First-principles data

[rev-vdW-DF2] hydrogen transfer from adsorbed SiHI to the Si-terminated (10-11) surface of hexagonal MoSi2 to form adsorbed SiI (remark: not checked against measurements; the surface itself rearranges): reaction energy relative to isolated adsorbed species, without coadsorbate interactions = -0.44 eV
[rev-vdW-DF2] the reaction CH3NH* → CH2NH* + H* on Ru(10-15) (remark: not checked against measurements): reaction energy relative to isolated adsorbed species, without coadsorbate interactions = -0.17 eV
[rev-vdW-DF2] reaction Mo(OH)Cl4* + H* → MoCl4* + H2O* on Si-terminated Mo3Si(110) (remark: this method puts whole depositions too far uphill): reaction energy relative to isolated adsorbed species, without coadsorbate interactions = 0.13 eV
[optB88-vdW//rev-vdW-DF2] surface reaction CCHCH2CH(O)CHC(ads) + O(ads) → CCHCH(O)CH2CC(ads) + OH(ads) on W(110) (remark: not checked against measurements): reaction energy relative to isolated adsorbed species, without coadsorbate interactions = 0.40 eV
[RPBE//rev-vdW-DF2] HCO* → CH* + O* on Mo(321) (remark: not checked against measurements): reaction energy relative to isolated adsorbed species, without coadsorbate interactions = -1.45 eV
[rev-vdW-DF2] surface step SiH3OC(CF3)(CHC(CF3)(O))* → SiH2OC(CF3)(CHC(CF3)(O))* + H* on the Ir(211) surface (remark: not checked against measurements; a pose with a barely broken bond is lower): reaction energy relative to isolated adsorbed species, without coadsorbate interactions = -1.78 eV
[optB88-vdW//rev-vdW-DF2] formation of MoO* and H* from Mo(OH)* on the Mo/N-terminated β-Mo2N(001) slab (remark: this method puts whole depositions too far uphill): reaction energy relative to isolated adsorbed species, without coadsorbate interactions = -0.41 eV
[r2SCAN+rVV10] clean Cu(110) surface, etch step XeF2(g) → F (on 2 Cu) + XeF (on 2 Cu) (XeF2 breaking its Xe-F bond), 1.08 nm² cell (remark: not checked against measurements): reaction energy referenced to the separated reactants = -2.89 eV
[r2SCAN+rVV10//rev-vdW-DF2] fragmentation of surface-bound Al(CH3CH(CH2)CH3)(acac) into Al(CH3CH(CH2)CH3) and acetylacetonate adsorbates on RhAl(110) terminated by aluminum and rhodium, acac: acetylacetonate (remark: this method puts whole depositions too far uphill): reaction energy relative to isolated adsorbed species, without coadsorbate interactions = 0.98 eV
[RPBE//r2SCAN+rVV10] dimer-reconstructed Si(100)-(2×1) surface with each dimer atom capped by one H, etch step (*Si)2(*SiH)SiF + H2O2(g) → (*Si)2SiF(OH) + *SiH(OH) (H2O2 breaking the Si-Si dimer bond), 1.18 nm² cell (remark: not checked against measurements; other bonds change too): reaction energy referenced to the separated reactants = -4.09 eV
[HSE06-D3(BJ)//r2SCAN+rVV10] amorphous SiO2 with 4.1 OH per nm², reaction [C6H4N3]* + HfCp(NMe2)3 → NMe2* + [C6H4N3]Hf(C5H5)(NMe2)2 (HfCp(NMe2)3 = (cyclopentadienyl)tris(dimethylamido)hafnium) at a full inhibitor layer of benzotriazole (bound by benzotriazole + OH* → C6H4N3* + H2O; 2.1 per nm²), 1.45 nm² cell (remark: not checked against measurements; one patch of a glass that a learned potential made; the slab has a lower form): ΔE, separated reactants → adsorbed products = -1.51 eV
[ωB97M-V//r2SCAN+rVV10] HfO2(-111) (monoclinic, fluorinated surface, 18.3 F/nm²), ligand transfer F* + SiCl2(CH3)2 → Cl* + SiFCl(CH3)2, which hands Cl to a top Hf atom (originally bonded to 5 F and 3 O), 1.31 nm² cell (remark: not checked against measurements; the ligand ends on another atom; the starting site has a lower form; the surface is metastable, as it has a lower form): ΔE_rxn (separated reactants → separated products) = -0.05 eV
[PBE0-D3(BJ) on r2SCAN+rVV10 geometries] hydrogenated amorphous silicon-carbon alloy (a-SiC:H) with 42 at.% H (model composition Si40C44H60), reaction Si-C + NH3 → Si-NH2 + H-C of one molecule with one Si-C bond, at one 1.92 Å bond picked for a low transition state, with the attacked Si bonded to 1 H and 3 C, and the leaving C to 4 Si at angles of 82°, 110° and 130° to the bond (remark: the same calculation in r2SCAN+rVV10 missed its lab check on reaction energies; the glass is a bond-switching model; the molecule falls apart with no barrier): ΔE_r with respect to the isolated gas molecule and the empty glass host (exothermic if < 0) = -0.61 eV
[r2SCAN+rVV10//rev-vdW-DF2] elementary step cyclo[C(CH2CH3)(SiI)CHCHCHCH]* ⟶ cyclo[C(CH2CH3)(Si)CHCHCHCH]* + I* on the Ru/Si-terminated (110) facet of RuSi in the CsCl structure (remark: not checked against measurements): reaction energy relative to isolated adsorbed species, without coadsorbate interactions = -0.10 eV
[rev-vdW-DF2//r2SCAN+rVV10] α-Al2O3 (0001), clean surface, ligand transfer O* + CCl4 → O-CCl3* + Cl*, which hands Cl to a top Al atom (originally bonded to 3 O), 1.37 nm² cell (remark: not checked against measurements; other bonds change too): reaction energy referenced to the separated reactants = -2.75 eV
[rev-vdW-DF2//r2SCAN+rVV10] GaN(10-10) with each topmost Ga capped by one OH and each topmost N by one H, etch step *Ga + *OH + HBr(g) → *Ga-Br + H2O(g) (HBr turning OH into H2O), 0.99 nm² cell (remark: not checked against measurements): ΔE (separated reactants → separated products) = -0.66 eV, ΔE (separated reactants → adsorbed products) = -1.30 eV, E_des of the gaseous product = 0.64 eV